Simulation summary

We ran DD-RSH-CAM on a Zr dopant on a Zn site (Zr_{Zn}) in ordered Mg0.25Zn0.75Se (No. 215) (ordered alloy) and found that its nearest-neighbour distance d_NN of Zr (neighbour: Se), charge +2 is 2.54 angstrom, its Δr(Zr) from the lattice site, q = +2 is 0.01 angstrom, its nearest-neighbour distance d_NN of Zr (neighbour: Se), charge +1 is 2.60 angstrom, its Δr(Zr) from the lattice site, q = +1 is 0.01 angstrom, its nearest-neighbour distance d_NN of Zr (neighbour: Se), charge 0 is 2.65 angstrom and its Δr(Zr) from the lattice site, q = 0 is 0.01 angstrom.